First-principles data

HfZrC2 in R-3m, no. 166, under biaxial strain of -0.5% in the (0001) plane
functional: GGA-PBEsol
strain normal to the (0001) plane: 0.291 %

Zr2MoN3 in P-3m1, no. 164, under biaxial strain of -2% in the (0001) plane
functional: GGA-PBEsol
strain normal to the (0001) plane: 2.359 %

CdHgZnS3 in P3m1, no. 156, under biaxial strain of -3.6% in the (0001) plane
functional: GGA-PBEsol
strain normal to the (0001) plane: 3.048 %

epsilon-TaN in P-62m, no. 189, under biaxial strain of -1.5% in the (0001) plane
functional: GGA-PBEsol
strain normal to the (0001) plane: 0.772 %